Measurements on Li3Sb (hexagonal, P63/mmc) find an electron affinity of 2.9 eV (n-type photocathode).
Q: What does optB88-vdW give for the (110) surface of Li3Sb in Fm-3m (13.9 Å film)?
A: The electron affinity is 2.9 eV.

Task: estimate the LDA result for a sheet of cadmium tin oxide (CdSn₃O₄) in Amm2, #38 (1 ML) (remark: doubtful).
Answer: ionization energy 5.5 eV

Q: What does r2SCAN give for the (110) surface of CoPt2Cu in Pmmm (8.6 Å film)?
A: The net magnetic moment is 0.7 μB/atom.

Q: What does PBE+D3 give for P substituting for Se (next to 1 In and 2 Sb) in InSb3Se2Te4 in P1 (1 in 6) (remark: doubtful: it includes the strain energy of another functional's geometry)?
A: The substitution energy is 1.3 eV.

Task: estimate the LDA (VWN)+SOC result for yttrium chloride (YCl) in R3̄m, #166.
Answer: density of states within about 0.2 eV of the Fermi level 1.752 states/eV per atom and mean Fermi velocity 0.834 10⁵ m/s

Q: What does PBE give for the (0001) surface of Cu₃Sn intermetallic in P6₃/mmc, #194 (8.6-Å-thick slab)?
A: The surface energy is 0.9 J/m2.

Task: estimate the PBE+D3(BJ) result for a sheet of WMoSe4 in Pmma (1 layer).
Answer: electron affinity 3.7 eV

Q: What does r2SCAN give for a neutral Sr vacancy in Sr2BN2Br in R-3m (24-atom cell)?
A: The net spin moment of the cell is 2 μB and the largest spin moment on one atom is 0.355 μB.

Task: estimate the PBE+D3(BJ) result for a neutral Te-on-S antisite (site 1 of 3) in Sb2STe2 in P1 (30-atom cell, from the pure elements).
Answer: formation energy 0.3 eV

Q: What does PW91 give for the neutral tin vacancy (V_Sn) (next to 1 Ge, 2 Si and 1 Sn) in ordered Sn₀.₂₅Ge₀.₁₂₅Si₀.₆₂₅ in Cm, #8 (32-atom cell, chemical potentials of the pure elements) (remark: doubtful: it includes the strain energy of another functional's geometry)?
A: The formation energy is 2.0 eV.

Task: estimate the PET-MAD-S 1.6 (machine-learned potential) result for Zn5S4Se in R3m.
Answer: bulk modulus 72 GPa

Task: estimate the PBE+D3 result for PbHgSeTe in P63mc.
Answer: calculated smallest direct gap 0.649 eV